First-principles data

With DD-PBE0, we obtain for interstitial O in amorphous In-Ga-Zn oxide (In:Ga:Zn = 2:1:3) (at a site where it rests at charge 0 as a peroxide ion, with O bonded to Ga at 1.91 Å, In at 2.38 Å, and O bonded to Zn at 2.01 Å, Zn at 2.02 Å, Zn at 2.15 Å, Fermi level at the conduction band minimum, against ½O2) (remark: a learned potential made the glass; not checked against measurements, and a related check on crystals missed; a single hole may be bound too weakly; one site in one model; includes a lasting rearrangement of the glass) a formation energy (charge -1) of 0.46 eV.
With r²SCAN-D4//ωB97X-D3(BJ), we obtain for the gas-phase dissociation CF3CH=CHCF3 → CF3CHCH + CF3 (parent molecule: (E)-1,1,1,4,4,4-hexafluoro-2-butene) (remark: not checked against measurements) a bond dissociation energy at 0 K of 4.29 eV.
Calculations on antipolar orthorhombic (Pbca) ZrO2 doped with 12.5 cat.% In, charge-compensated by oxygen vacancies on 3.12% of the O sites (fully relaxed, single Zr28In4O62 SQS) with r²SCAN+rVV10 yield a mean Bader charge of In of 2.00 e, a mean Bader charge of Zr of 2.68 e and a mean Bader charge of O of -1.34 e.
Calculations on H_Si in TiSi2(111) (C54 phase, Si termination, depth 4.4 Å) (axes a < b < c, H sits at the side of the vacancy, whose formation is included) with rev-vdW-DF2 (remark: this method missed its lab check on pure metals; the clean surface is partly reconstructed) yield a substitution energy (H taken from gaseous ½ H2, Si returned to solid Si) of 1.87 eV.
With HSE06 ΔSCF on r²SCAN geometries, we obtain for an In atom (with a share of the trapped electrons; neighbours O at 2.10, 2.24, 2.26 and 2.38 Å; nearest metal In at 2.95 Å; 2.73 Å from the defect) at an O vacancy holding one H (charge -1; as H on metal; the missing O was bonded to 2 In and 1 Ga; nearest metals Ga at 1.6 Å, In at 2.1 Å, In at 2.7 Å, Ga at 3.5 Å and Ga at 3.6 Å) in amorphous InGaZnO4 (cooled at 270 K/ps) (remark: not checked against measurements; a learned potential made the glass; it may ionize in a larger cell; metals trap two of the electrons, and in HSE06 such forms are almost never as stable as charge +1; without the cell's charged background, about 0.2 eV higher per unit of positive charge) a core-level In 3d binding-energy shift (relative to its element's mean in the defect-free film) of -0.54 eV.
With HSE06, we obtain for nitrogen vacancy near the interface of (0001)-oriented GaN with Al2O3 (GaN side of interface 2, the N-face (000-1) of GaN facing Al2O3, 6.1 Å in, 4 Ga neighbours) (remark: one site in one model; not converged with the cell's size; this method missed its lab check; includes rebonding) a mass-weighted displacement ΔQ between the charge states (+3/+1) of 8.9 amu^½ Å.
With scalar-relativistic r²SCAN, we obtain for a pair of neutral H and Si atoms in vacuum (lowest state identified, spin-unrestricted SCF) a net number of unpaired spins (0.25 Å apart) of 3, a net number of unpaired spins (0.3 Å apart) of 3, a net number of unpaired spins (0.35 Å apart) of 3, a net number of unpaired spins (0.4 Å apart) of 3, a net number of unpaired spins (0.45 Å apart) of 3 and a net number of unpaired spins (0.5 Å apart) of 3.
Calculations on the reaction C4H10O3P* + H2 → BuPO3H2 + H* at a full inhibitor layer of butylphosphonic acid (bound by BuPO3H2 + OH* → PC4H10O3* + H2O; 5.4 per nm²) on a-Al2O3 with a surface OH coverage of 7.2 per nm² (slab cell with a surface area of 1.11 nm²) with rev-vdW-DF2//r²SCAN+rVV10 (remark: r2SCAN+rVV10 missed its lab check on layers' densities and losses; one patch of a glass that a learned potential made; the reference surface relaxed to a lower form; the slab has a lower form) yield a reaction energy (from the separated reactants to the adsorbed products) of 1.51 eV.
With RPBE ΔSCF on r²SCAN+rVV10 geometries, we obtain for a surface Al atom (bonded to 6 Ru and Al, and to F of the adsorbate; 0.2 Å above the adsorbate-free surface's top heavy atom; one of 2 alike) beside intact adsorbed MoF6 on bare, unpassivated (110) RuAl (adsorbate coverage of 1.00 per nm²) (remark: its lab check passed, but had no case like this; partly dissociated, with a bond stretched by over 18%; at best metastable, as a reacted form is lower) a core-level Al 2p3/2 binding-energy shift (relative to the substrate's own line) of 0.70 eV.
Calculations on P on Si's site next to Ti on Si's site in β-Si3N4 (space group P63/m) (charge +1, C1 symmetry, atom: the defect's P, with 4 N as neighbours) with RPBE at r²SCAN's lattice yield a single-atom (Einstein) wavenumber (stiffest axis, with all other atoms held) of 662 cm-1.
With ωB97M-V/SMD//B3LYP-D4, we obtain for the intermediate in the aqueous oxidation of the Si-Si bond of Si(BH3⁻)(SiH3)(OH)-SiH3 (a cluster model of silicon with boron) by HO2⁻ (3 further explicit waters, etchant at 1 mol/L, multistep oxidation; at this point: with the bond whole) (remark: continuum solvation is poor at so high a charge) a Si-Si Wiberg bond order (bond to the leaving group) of 0.92, an intrinsic atomic orbital charge on the central Si of 0.62 e and an intrinsic atomic orbital charge on the leaving Si of 0.40 e.
With ωB97M-V//r²SCAN+rVV10, we obtain for the reaction butanal → butanal* (bound by its C and its O) on amorphous HfO2 with 6.7 OH per nm² (1.19 nm² cell) (remark: r2SCAN+rVV10 missed its lab check on barriers; one patch of a glass that a learned potential made) an activation barrier (from the adsorbed state) of 0.48 eV and a transition-state energy (relative to the separated reactants) of -0.80 eV.
With transition-state theory on RPBE//r²SCAN+rVV10, we obtain for the reaction O-AlMe(OiPr)* + H → O-AlMe* + iPrOH (ligand's removal by a hydrogen atom; following O-H* + AlMe2(OiPr) → O-AlMe(OiPr)* + CH4; the grafted Al is bonded to one O and one OH of the surface) on hydroxylated α-cristobalite SiO2(101) with 4.9 single silanols per nm² (lateral cell area of 1.63 nm²) (remark: not checked against measurements; the products lie above the transition state) a log10 of the rate of crossing the barrier in s⁻¹ (from the gas at 1 Torr, per free site, 100 °C) of -7.5, a log10 of the rate of crossing the barrier in s⁻¹ (from the gas at 1 Torr, per free site, 200 °C) of -4.9, a log10 of the rate of crossing the barrier in s⁻¹ (from the gas at 1 Torr, per free site, 300 °C) of -3.1 and a log10 of the rate of crossing the barrier in s⁻¹ (from the gas at 1 Torr, per free site, 400 °C) of -1.9.
With ωB97M-V//ωB97X-D3(BJ), we obtain for dissociative electron ionisation of an isolated RuH(CO)3 molecule giving neutral Ru(CO)3, H⁺ and 2 outgoing electrons (remark: not checked against measurements) a thermochemical threshold energy at 0 K of 16.23 eV.
Calculations on 1,3-diisopropylimidazol-2-ylidene adsorbed on bare Ru(0001) (1.01 nm² cell) with transition-state theory on rev-vdW-DF2//r²SCAN+rVV10 (remark: this method missed its lab check on desorption; crowded by its periodic images) yield a Arrhenius activation energy of molecular desorption (250 °C) of 2.84 eV, a log10 of the rate constant of molecular desorption in s⁻¹ (150 °C) of -14.0, a log10 of the rate constant of molecular desorption in s⁻¹ (250 °C) of -7.5, a log10 of the rate constant of molecular desorption in s⁻¹ (350 °C) of -3.1 and a log10 of the rate constant of molecular desorption in s⁻¹ (450 °C) of 0.0.
Calculations on Zr-site W in baddeleyite (ZrO2) (total magnetic moment 0 μB for q = +2 and 1 μB for q = +1) with DD-r²SCAN yield a mass-weighted displacement ΔQ between the charge states (+2/+1) of 1.42 amu^½ Å and a largest displacement of an atom between the charge states (+2/+1) of 0.13 Å.
Calculations on gaseous SiF2(NCO)⁺ (singlet, cation of: difluoro(isocyanato)silicon) with ωB97X-D3(BJ) yield a zero-point energy of 0.572 eV and a highest harmonic wavenumber of 2462 cm-1.
With PBE0-D3(BJ)//ωB97X-D3(BJ), we obtain for the gas-phase dissociation SnO2 → SnO + O (remark: not checked against measurements) a bond dissociation energy at 0 K of 2.36 eV.
Calculations on SiMe3Cl adsorbed on Si(111), with one H on each top Si atom (coverage 0.87 per nm², intact) with RPA@PBEsol//r²SCAN+rVV10 (remark: not checked against measurements) yield an adsorption energy (negative if bound) of -0.22 eV.
With r2SCAN, we obtain for cleavage through a sheet of interstitial H in the (111) plane of Al (space group Fm-3m) (4.84 H per nm² or 1 per 3 primitive cells of the plane, neutral cell, cut between atomic planes 2.30 Å apart) a traction (at a rigid opening of 0.25 Å) of 9.04 GPa, a traction (at a rigid opening of 0.45 Å) of 10.6 GPa, a traction (at a rigid opening of 0.65 Å) of 9.57 GPa, a traction (at a rigid opening of 0.9 Å) of 7.64 GPa, a traction (at a rigid opening of 1.4 Å) of 4.66 GPa and a traction (at a rigid opening of 2.2 Å) of 2.18 GPa.
With HSE06, we obtain for the Al vacancy paired with the N vacancy in Al1 N1 (lowest formation energy configuration for each q) (remark: not checked against measurements) a transition level above the valence band top at a hydrostatic volume change of -1.5% (0/-1) of 2.241 eV, a transition level above the valence band top at a hydrostatic volume change of +1.5% (0/-1) of 2.395 eV, a transition level above the valence band top at -2% biaxial strain in the (001) plane (0/-1) of 2.309 eV, a transition level above the valence band top at +2% biaxial strain in the (001) plane (0/-1) of 2.320 eV, a transition level above the valence band top at -1% strain under uniaxial stress along [100] in the most favourable orientation (0/-1) of 2.329 eV and a transition level above the valence band top at +1% strain under uniaxial stress along [100] in the most favourable orientation (0/-1) of 2.337 eV.
Calculations on the gas-phase ion-pair formation e⁻ + GaH(NH3) → GaH⁻ + NH3⁺ + e⁻ with r²SCAN-D4//ωB97X-D3(BJ) (remark: not checked against measurements) yield a thermochemical threshold energy at 0 K of 10.09 eV.
With ωB97X-D3(BJ), we obtain for the gas-phase ligand exchange Rh(CH2CHCH2)(CO)2 + Si2H6 → RhH(CO)2 + CH2CHCH2SiH2SiH3 a Rh-H distance (new bond in the first product) of 1.52 Å, a Rh-H Mayer bond order (new bond in the first product) of 0.92, a Hirshfeld charge on the Rh in the first product of 0.08 e, a Si-C distance (new bond in the second product) of 1.89 Å, a Si-C Mayer bond order (new bond in the second product) of 1.04 and a Hirshfeld charge on the Si at the reaction site in the second product of 0.23 e.
With r2SCAN, we obtain for an O atom (bonded to 1 Ga and 3 Zn; 3.99 Å from the defect) at interstitial H (charge -1; as a hydroxyl; nearest metals Ga at 2.3 Å, Zn at 2.4 Å, Zn at 2.5 Å, Zn at 2.6 Å and Zn at 2.6 Å) in amorphous In-Ga-Zn oxide (In:Ga:Zn = 1:3:6) (remark: such values missed their lab check; a learned potential made the glass; metals trap two of the electrons, and in HSE06 such forms are almost never as stable as charge +1; includes a lasting rearrangement of the glass) a quadrupole coupling C_Q of ¹⁷O of -2.20 MHz and a field-gradient asymmetry η of 0.88.